DFT results

Calculations on Sc6BeTe2 (P-62m) with Ziman's formula (on r2SCAN's electron-phonon coupling, with PBEsol's spin-orbit correction) yield a temperature coefficient of the phonon-limited resistivity at 300 K (r2SCAN, with any spin-orbit correction) of 0.367 % per K.
With r2SCAN+rVV10, we obtain for CuGeAsS (P3m1) a mass density of 5.09 g/cc, a cohesive energy (E_coh) of 3.83 eV/atom and a density of states at the Fermi level of 0.029 per eV per atom.
With r2SCAN+rVV10, we obtain for a Nb3Mo3AlSn(120) slab (Pmm2) a WF of 4.15 eV.
With r2SCAN+rVV10, we obtain for Ga2TeS2 (I41md) a volume of 25.4 A^3/atom.